Simulation summary

## monoclinic Hf<sub>4</sub>SnSe<sub>9</sub>Te [Cm], neutral vacant Se site (site 9 of 9), relative to the pure elements, supercell of 30 atoms
HSE06+D3(BJ) results
remark: doubtful: it includes the strain energy of another functional's geometry
E<sub>f</sub>: 3.63 eV

## tetragonal Ba<sub>4</sub>MgIn [P4/mmm], neutral Mg-on-Ba antisite (13-fold site), relative to the pure elements, supercell of 24 atoms
PET-OMAD-S (machine-learned potential) results
E<sub>f</sub>: 0.70 eV

## Au4Ga3Sn3 [P3m1], neutral Ga-on-Au antisite (site 2 of 4), 40-atom cell, from the pure elements
HSE06 results
remark: doubtful: it includes the strain energy of another functional's geometry
E<sub>f</sub>: 0.64 eV

## monoclinic HfGe<sub>3</sub>O<sub>8</sub> [C2/m], neutral vacant O site (site 3 of 3), relative to the pure elements, supercell of 36 atoms
MACE-MPA-0 (machine-learned potential) results
E<sub>f</sub>: 4.32 eV